When BiSbGa2Te6 (#6) is calculated with SevenNet-0+D3(BJ) (machine-learned potential), the formation enthalpy is -0.22 eV per atom.